DFT results

Crystal  Space group  Functional  Energy of formation [eV per atom]  experiment
LiLuMo2O8  I-4, tetragonal  r²SCAN  -2.58  -
CdHf2N4Zn  R3m, rhombohedral  r2SCAN+rVV10  -1.11  -
Hf2NbHgB4  R-3m  r²SCAN  -0.76  -
Y2Zn15Al2  R-3m  r²SCAN  -0.28  -
GeOS  I212121  r2SCANh  -1.03  -
CdSe2SiTe2Zn  C2, monoclinic  r²SCAN  -0.50  -
Li2N4Zr3  R-3m, rhombohedral  r²SCAN  -1.58  -
Ag2Ga2NiTe5  C2, monoclinic  HSE  -0.36  -
LuMg6NaS8  R3m, rhombohedral  HSE  -1.68  -
Ir2Sb2TaY  Pmm2, orthorhombic  r²SCAN  -0.82  -
ClK5O  C2/c, monoclinic  r2SCAN+rVV10  -1.10  -
Ba2LuAlO5  P21/m  r²SCAN  -3.36  -
Cu2Se  Pca21, orthorhombic  r2SCAN+rVV10  -0.12  Cu2Se (α): formation enthalpy = -59.3 kJ/mol (298.15 K, direct synthesis calorimetry)
CuO6Sr2Ta  I4/m, tetragonal  r2SCAN+U  -2.65  -
Ag4Li5Sb3  P31m, trigonal  r²SCAN  -0.41  -
LiNa2Nb2O6Ta  P3m1, trigonal  r²SCAN  -2.50  -